DFT results

Crystal	Case	Theory	Remark	Segregation energy at the most favourable site relative to the corresponding bulk CuAl₂ site, negative if bound [eV]
θ-CuAl₂ symmetric tilt grain boundary (101)[010] with substitutional Co on Al sites	number of solute atoms per unit GB area = 1.08 nm⁻²	RPBE	not checked against measurements; a lower structure of the clean boundary exists	-0.94